- Si0.5Ge0.5(100)-2×1 with one H saturating the dangling bond of each dimer atom, etch step (*Ge)(*Si)(*SiH)Ge(OH) + H2O(g) + H2O(g) → (*Si)(*SiH)Ge(OH)2 + *GeH + H2O(g) (H2O breaking the Ge-Ge back bond, with a second H2O as the proton's relay), bond cleavage at the Ge initially bound to O (1.81 Å), Si (2.40 Å), Si (2.47 Å) and Ge (2.45 Å), the broken bond being 2.45 Å long, 1.22 nm² cell: r2SCAN+rVV10 (remark: one random arrangement of the alloy) bond length d_Ge–O in the product for the bond formed in the reaction 1.80 Å, bond length d_Ge–H in the product for the bond formed in the reaction 1.53 Å